| Compound | Space group | Case | Functional | Remark | Isotropic ⁶⁹Ga hyperfine coupling a [MHz] | Axial ⁶⁹Ga hyperfine coupling b (A∥ = a + 2b) [MHz] |
|---|---|---|---|---|---|---|
| wurtzite gallium nitride | - | Al–Ca defect pair (AlGa–CaGa), charge +1, spin 1, about C1 symmetry, nucleus: Ga with 4 N at 1.92 to 1.96 Å, 4.05 Å from the atom with the most spin | PBEsol on HSE06 geometries | the isotropic part lacks core polarization | -29.7 | 1.12 |
| monoclinic gallium oxide | - | S–vacancy defect pair (SO–VO), charge +1, spin 1/2, on the O site with 3 Ga at a mean 1.91 Å and the O site with 3 Ga at a mean 1.91 Å, about C1 symmetry, nucleus: Ga with 5 O at 1.90 to 2.05 Å, 3.43 Å from the atom with the most spin | DD-PBE0 on HSE06 geometries | this charge is never the stable one; the isotropic part lacks core polarization | 203 | 13.2 |
| zinc-blende GaAs | F-43m | O on As's site next to Si on Ga's site, charge -1, spin 1/2, about Cs symmetry, nucleus: Ga with 3 As at 2.53 to 2.69 Å and 1 Ga at 2.84 Å, with the most spin, mean of 2 alike | PBEsol on HSE06 geometries | this charge is never the stable one; not a gapped ground state in this method; the isotropic part lacks core polarization | 1617 | 9.32 |